DFT results

Crystal & Space group & System & Method & Remark & Result \\
\hline
Ga/Nb co-substituted Pca2₁ ZrO2 (Ga on 6.25% of cation sites, Nb on 6.25% of cation sites) & - & mechanically free, single Zr28Ga2Nb2O64 SQS, monodomain, long axis as 1, polarization as 3, sign of P taken from the fluorite reference & HSE06 & not checked against measurements & C11 272 GPa; C22 380 GPa; C33 388 GPa; C23 125 GPa; C13 73 GPa; C12 100 GPa \\
cleavage of hydrogen from surface-bound AlHCl, with AlCl and H both staying adsorbed, on Al3Ta(110) terminated by aluminum & - & - & r2SCAN+rVV10//rev-vdW-DF2 & this method puts whole depositions too far uphill & reaction energy with each species adsorbed separately 0.73 eV \\
NiAl & Pm-3m & Ag migration by the vacancy mechanism, on Al's site, paired with a vacancy of Al & PBEsol on r2SCAN geometries & the same calculation in r2SCAN missed its lab check & diffusion activation energy at constant vacancy concentration 2.13 eV \\
β-Si3N4 (0001) surface with NH2 and NH densities of 6.0 and 6.0 nm⁻², respectively & - & reaction N-H* + N-Hf(NMe2)3* → (N)2Hf(NMe2)2* + HNMe2 (later ligand exchange; following N-H* + Hf(NMe2)4 → N-Hf(NMe2)3* + HNMe2; the grafted Hf is bonded to one NH and one NH2 of the surface), surface cell area 1.50 nm² & ωB97M-V//r2SCAN+rVV10 & r2SCAN+rVV10 missed its lab check on barriers & reaction barrier 0.73 eV; reverse barrier from the adsorbed products 0.82 eV; overall kinetic barrier for reaction and desorption (largest cumulative climb between any state and a later one) 0.86 eV \\